DFT results

Crystal & System & Method & Remark & Result \\
\hline
monoclinic HfO$_{2}$($\bar{1}$11) hydroxylated to 2.3 bridged and 2.3 terminal OH groups/nm² & Cl atom (bonded to Hf of the surface; accepting an H bond from O) of reacted Si(nPr)Cl3 (split into C3H7Cl2Si (on Hf and O) and Cl (on Hf)), adsorbed at a surface density of 0.76 × 10¹⁴ per cm² & PBEsol ΔSCF on r2SCAN+rVV10 geometries & not checked against measurements; other products may be lower & core-level Cl 2p3/2 binding-energy shift (relative to Cl bonded to Si in gaseous Si(nPr)Cl3) -3.22 eV \\
bare GaAs (110) substrate & Cl atom (in ClH2Si; bonded to Si) of reacted SiH2Cl2 (split into ClH2Si (on As) and Cl (on Ga)), adsorbed at a surface density of 0.74 × 10¹⁴ per cm² & r2SCAN ΔSCF on r2SCAN+rVV10 geometries & not checked against measurements; other products may be lower & chemical shift ΔE$_{b}$ of the chlorine 2p3/2 binding energy relative to chlorine bonded to silicon in SiH$_{2}$Cl$_{2}$ vapour -1.59 eV; initial-state component of the Cl 2p3/2 binding energy shift with respect to Cl bound to Si in gaseous SiH$_{2}$Cl$_{2}$ 0.55 eV; final-state contribution to the Cl 2p3/2 core-level shift relative to Cl bonded to Si in gas-phase SiH$_{2}$Cl$_{2}$ -2.14 eV \\
bare w-ZnO(10$\bar{1}$0) & Cl atom (bonded to 2 Zn of the surface) of the adsorbed product of the step MoO2Cl2 → MoO2Cl* + Cl*, adsorbed at a surface density of 0.75 × 10¹⁴ per cm² & HSE06 ΔSCF on r2SCAN+rVV10 geometries & not checked against measurements; the product may have lower forms & chemical shift ΔE$_{b}$ of the chlorine 2p3/2 binding energy relative to chlorine bonded to molybdenum in MoO$_{2}$Cl$_{2}$ vapour -2.80 eV \\
amorphous SiO2 with 4.1 OH per nm² & Cl atom (in BCl; bonded to B) of the adsorbed product of the step O-H* + O-BCl2* → (O)2BCl* + HCl (earlier: BCl3 binds at O-H and loses Cl as HCl), coverage 0.69 per nm² & HSE06 ΔSCF on r2SCAN+rVV10 geometries & not checked against measurements; one small patch, and a learned potential made the glass; the surface is metastable, as it has a lower form; the product may have lower forms & chemical shift ΔE$_{b}$ of the chlorine 2p3/2 binding energy relative to chlorine bonded to boron in BCl$_{3}$ vapour -1.07 eV \\
pristine Ru(0001) & Cl atom (in Cl3W; bonded to W) of the adsorbed product of the step WCl4* → WCl3* + Cl* (earlier: WCl5 dissociates at its bond to Cl), adsorbed at a surface density of 0.99 × 10¹⁴ per cm² & RPBE ΔSCF on r2SCAN+rVV10 geometries & not checked against measurements; the product may have lower forms & BE(Cl 2p3/2) + Φ(adsorbate-free surface) − BE(Cl 2p3/2, Cl bonded to H in HCl gas) -4.54 eV \\
AlN(0001) with H$_{2}$O adsorbed on a quarter of the first-layer Al atoms and OH on all the others & Cl atom (in Cl3Hf; bonded to Hf; accepting an H bond from O; one of 3 alike) of reacted HfCl4 (split into Cl3Hf (on O) and Cl (with no bond to the surface)), adsorbed at a surface density of 1.00 × 10¹⁴ per cm² & r2SCAN ΔSCF on r2SCAN+rVV10 geometries & not checked against measurements; the slab has an unscreened polarization field; the surface is metastable, as it has a lower form; other products may be lower & chemical shift ΔE$_{b}$ of the chlorine 2p3/2 binding energy relative to chlorine bonded to hafnium in HfCl$_{4}$ vapour -2.96 eV; initial-state component of the Cl 2p3/2 binding energy shift with respect to Cl bound to Hf in gaseous HfCl$_{4}$ -1.93 eV; final-state contribution to the Cl 2p3/2 core-level shift relative to Cl bonded to Hf in gas-phase HfCl$_{4}$ -1.03 eV \\
pristine Cu(111) & Cl atom (bonded to 3 Cu of the surface; one of 3 alike) of reacted AsCl3 (split into As (on Cu) and 3 × Cl (on Cu)), adsorbed at a surface density of 1.14 × 10¹⁴ per cm² & PBEsol ΔSCF on r2SCAN+rVV10 geometries & not checked against measurements; other products may be lower & BE(Cl 2p3/2) + Φ(adsorbate-free surface) − BE(Cl 2p3/2, Cl bonded to As in AsCl$_{3}$ gas) -2.72 eV \\
pristine Ir(111) & Cl atom (in Cl3Ge; bonded to Ge, and to Ir of the surface; one of 2 alike) of reacted GeCl4 (split into Cl3Ge (on Ir) and Cl (on Ir)), adsorbed at a surface density of 0.98 × 10¹⁴ per cm² & RPBE ΔSCF on r2SCAN+rVV10 geometries & not checked against measurements; other products may be lower & BE(Cl 2p3/2) + Φ(adsorbate-free surface) − BE(Cl 2p3/2, Cl bonded to Ge in GeCl$_{4}$ gas) -2.47 eV \\
amorphous Si3N4 with 4.3 NH2 and 4.3 NH per nm² & Cl atom (bonded to Si; accepting an H bond from N; Cl-Si 2.21 Å) of intact adsorbed SiHCl3, coverage 0.86 per nm² & r2SCAN ΔSCF on r2SCAN+rVV10 geometries & not checked against measurements; one small patch, and a learned potential made the glass; the surface is metastable, as it has a lower form & chemical shift ΔE$_{b}$ of the chlorine 2p3/2 binding energy relative to chlorine bonded to silicon in SiHCl$_{3}$ vapour -3.84 eV; initial-state component of the Cl 2p3/2 binding energy shift with respect to Cl bound to Si in gaseous SiHCl$_{3}$ -2.51 eV; final-state contribution to the Cl 2p3/2 core-level shift relative to Cl bonded to Si in gas-phase SiHCl$_{3}$ -1.33 eV \\
Si0.5Ge0.5(100)-(2×1), with one H on each dimer atom & Cl atom (bonded to Si of the surface) of reacted Cl2 (split into Cl (on Ge) and Cl (on Si)), coverage 0.82 per nm² & HSE06 ΔSCF on r2SCAN+rVV10 geometries & not checked against measurements; one random arrangement of the alloy; other products may be lower & chemical shift ΔE$_{b}$ of the chlorine 2p3/2 binding energy relative to chlorine bonded to chlorine in Cl$_{2}$ vapour -4.11 eV \\
bare TiN (100) substrate & Cl atom (bonded to Si, and to Ti of the surface; one of 2 alike) of intact adsorbed SiH2Cl2, adsorbed at a surface density of 0.86 × 10¹⁴ per cm² & PBEsol ΔSCF on r2SCAN+rVV10 geometries & not checked against measurements; at best metastable, as a reacted form is lower & BE(Cl 2p3/2) + Φ(adsorbate-free surface) − BE(Cl 2p3/2, Cl bonded to Si in SiH$_{2}$Cl$_{2}$ gas) -3.77 eV \\
clean m-ZrO$_{2}$($\bar{1}$11) & Cl atom (bonded to O of the surface) of reacted Cl2 (split into Cl (on O) and Cl (on Zr)), adsorbed at a surface density of 0.75 × 10¹⁴ per cm² & r2SCAN ΔSCF on r2SCAN+rVV10 geometries & not checked against measurements; other products may be lower; less sure, as electrons probably drifted into a level that the hole pulls down & chemical shift ΔE$_{b}$ of the chlorine 2p3/2 binding energy relative to chlorine bonded to chlorine in Cl$_{2}$ vapour -2.26 eV; screening contribution to the Cl 2p3/2 binding energy shift vs. Cl bonded to Cl in gaseous Cl$_{2}$ -1.98 eV \\
non-crystalline InGaZnO$_{4}$ carrying 6.9 OH per nm² of surface & Cl atom (in Cl3Si; bonded to Si; one of 3 alike) of reacted SiCl4 (split into Cl3Si (on O) and Cl (on Ga)), adsorbed at a surface density of 0.86 × 10¹⁴ per cm² & HSE06 ΔSCF on r2SCAN+rVV10 geometries & not checked against measurements; one small patch, and a learned potential made the glass; the surface is metastable, as it has a lower form; other products may be lower & chemical shift ΔE$_{b}$ of the chlorine 2p3/2 binding energy relative to chlorine bonded to silicon in SiCl$_{4}$ vapour -1.44 eV \\
pristine (010) facet of β-phase Ga$_{2}$O$_{3}$ & Cl atom (in Cl3Hf; bonded to Hf) of the adsorbed product of the step HfCl4 → HfCl3* + Cl*, adsorbed at a surface density of 0.73 × 10¹⁴ per cm² & PBEsol ΔSCF on r2SCAN+rVV10 geometries & not checked against measurements; the surface is metastable, as it has a lower form; the product may have lower forms & chemical shift ΔE$_{b}$ of the chlorine 2p3/2 binding energy relative to chlorine bonded to hafnium in HfCl$_{4}$ vapour -0.94 eV \\
pristine Rh(111) & Cl atom (in Cl2Si; bonded to Si; one of 2 alike) of reacted Si2Cl6 (split into 2 × Cl2Si (on Rh) and 2 × Cl (on Rh)), adsorbed at a surface density of 1.01 × 10¹⁴ per cm² & RPBE ΔSCF on r2SCAN+rVV10 geometries & not checked against measurements; other products may be lower & BE(Cl 2p3/2) + Φ(adsorbate-free surface) − BE(Cl 2p3/2, Cl bonded to Si in Si$_{2}$Cl$_{6}$ gas) -2.46 eV \\
(111)-oriented CoSi$_{2}$ with a bare surface ending in the atomic planes Si, Co, Si & Cl atom (in CH3Cl2Si; bonded to Si) of reacted SiMeCl3 (split into CH3Cl2Si (on Co and Si) and Cl (on Co and Si)), adsorbed at a surface density of 0.91 × 10¹⁴ per cm² & PBEsol ΔSCF on r2SCAN+rVV10 geometries & not checked against measurements; other products may be lower & core-level Cl 2p3/2 binding-energy shift (relative to Cl bonded to Si in gaseous SiMeCl3, after adding the adsorbate-free surface's work function) -2.21 eV \\